DFT results

At the rSCAN level, O_N (3-fold site) in orthorhombic GaB2N3 (Imm2, orthorhombic) (site fraction 1/15) (remark: doubtful: it includes the strain energy of another functional's geometry) shows a substitution energy of 0.69 eV.
According to PBE+D4, Bi_S (site 1 of 3) in monoclinic In4SeS3 (Pm, monoclinic) (site fraction 1/12) (remark: doubtful: it includes the strain energy of another functional's geometry) has a substitution energy of 2.56 eV.
At the r2SCAN level, C_N (site 1 of 2) in beta-trisilicon tetranitride (P6_3/m, hexagonal) (site fraction 1/24) shows a substitution energy of 3.51 eV.
At the r2SCAN level, Sn_P in cristobalite-type boron orthophosphate (site fraction 1/5) (remark: doubtful) shows a substitution energy of 6.61 eV.
According to MS2, Se_P in antifluorite diiridium phosphide (site fraction 1/8) (remark: doubtful: it includes the strain energy of another functional's geometry) has a substitution energy of 2.64 eV.
At the PET-OMat-S (machine-learned potential) level, Ga_Si (site 3 of 3) in orthorhombic Sn2GeSi5 (Cmm2, orthorhombic) (site fraction 1/20) shows a substitution energy of 0.00 eV.
At the r2SCAN level, Se_P (next to 3 Al and 1 Ga) in hexagonal Ga2AlP3 (P6_3mc, hexagonal) (site fraction 1/18) (remark: doubtful: it includes the strain energy of another functional's geometry) shows a substitution energy of 0.84 eV.
At the PBE level, Ge_Si (site 2 of 3) in trigonal SnSi3C4 (P3m1, trigonal) (site fraction 1/12) (remark: doubtful: it includes the strain energy of another functional's geometry) shows a substitution energy of 1.13 eV.
At the MACE-MPA-0 (machine-learned potential) level, Sb_Zr in cubic Ba2TiZrO6 (Fm-3m, cubic) (site fraction 1/4) shows a substitution energy of 6.13 eV.
According to PBE+D3(BJ), Hg_Cd (next to 1 S and 3 Se) in trigonal Cd4SSe2Te (P3m1, trigonal) (site fraction 1/16) has a substitution energy of 0.89 eV.
According to r2SCAN, S substituting for N in WMoN2 (P63/mmc) (1 in 16) has a substitution energy of 2.23 eV.
According to r2SCAN, W_Ta in monoclinic TaNbO5 (Pm, monoclinic) (1 in every 4, with +2.4% equibiaxial strain parallel to (001) in the ordered crystal's frame) (remark: doubtful) has a substitution energy of 3.33 eV.
At the PBE level, Au_Ru in B2 ruthenium monoaluminide (Pm-3m, cubic) (site fraction 1/16) shows a substitution energy of -0.19 eV.
According to PBE, Ga substituting for Zn (site 1 of 2) in ZnCdSe2 (P3m1) (1 in 8) (remark: doubtful) has a substitution energy of 0.91 eV.
According to PBEsol, Sr_Y in cubic Na3CaYSe4 (P-43m, cubic) (site fraction 1/4) has a substitution energy of 1.11 eV.
At the r2SCAN level, Si_Ir in tetragonal Zr2Ir (I4/mcm, tetragonal) (site fraction 1/8) shows a substitution energy of 0.44 eV.
At the r²SCAN+rVV10 level, Sn_Al in orthorhombic In2AlGaP2As2 (Fmm2, orthorhombic) (site fraction 1/4) (remark: doubtful: it includes the strain energy of another functional's geometry) shows a substitution energy of 1.96 eV.
At the r²SCAN+D3(BJ) level, Ge_Sb in paraelectric antimony sulfide iodide (site fraction 1/8) shows a substitution energy of 0.91 eV.
According to PBE+D3(BJ), Ge_As in cubic In4As3P (P-43m, cubic) (site fraction 1/12) (remark: doubtful: it includes the strain energy of another functional's geometry) has a substitution energy of 1.15 eV.
At the AM05 level, Al_Si (site 2 of 2) in hexagonal SiGe (P6_3mc, hexagonal) (site fraction 1/16) (remark: doubtful: it includes the strain energy of another functional's geometry) shows a substitution energy of 0.66 eV.
At the PET-OMat-S (machine-learned potential) level, Sb_Bi in rhombohedral GeBi2Te4 (R-3m, rhombohedral) (site fraction 1/8) (remark: doubtful: it includes the strain energy of another functional's geometry) shows a substitution energy of 0.21 eV.
According to LDA, Sn_Ti (next to 6 N) in orthorhombic Ti2Nb2CN3 (Pmmm, orthorhombic) (site fraction 1/8) (remark: doubtful: it includes the strain energy of another functional's geometry) has a substitution energy of 6.49 eV.
According to MACE-MPA-0 (machine-learned potential), Bi substituting for Pb in Pb2SeTe (R-3m) (1 in 14) has a substitution energy of 0.46 eV.
At the r2SCAN level, Si substituting for As in In2PAs (C222) (under +1% of biaxial strain in the (110) plane ({100} on the underlying cubic axes), 1 in 8) (remark: doubtful: it includes the strain energy of another functional's geometry) shows a substitution energy of 1.78 eV.
At the r²SCAN+rVV10 level, Sb substituting for Se (site 1 of 4) in Mo4Se4TeS3 (Cm) (1 in 8) (remark: doubtful: it includes the strain energy of another functional's geometry) shows a substitution energy of 2.16 eV.
According to LDA, As_Se (next to 3 Mo) in hexagonal SnMoSe4 (P-6m2, hexagonal) (site fraction 1/16) has a substitution energy of 0.90 eV.
According to PBEsol, S_Se in orthorhombic Ag2Se (silver(I) selenide) (P2_12_12_1, orthorhombic) (site fraction 1/8) has a substitution energy of 0.06 eV.
According to PBEsol, H_O (site 2 of 2) in tetragonal SrTiO3 (strontium titanium oxide) (P4/mbm, tetragonal) (site fraction 1/18) has a substitution energy of 4.08 eV.
According to PET-OMAD-S (machine-learned potential), Sb_Ge in monoclinic Ti2SiGe (P2/m, monoclinic) (1 in every 6, with +1.5% equibiaxial strain parallel to (001) in the ordered crystal's frame) has a substitution energy of 0.59 eV.
According to PBE, Al substituting for Zn (site 2 of 3) in CdZn3O4 (R3m) (1 in 12) has a substitution energy of -3.20 eV.
According to PBE, Pb substituting for In (next to 1 Ga, 2 S and 1 Se) in In2Ga2S3Se (Pm) (1 in 8) has a substitution energy of 1.15 eV.
According to PBE+D3(BJ), As_S in trigonal HfZrS2Se2 (P-3m1, trigonal) (site fraction 1/8) (remark: doubtful) has a substitution energy of 2.60 eV.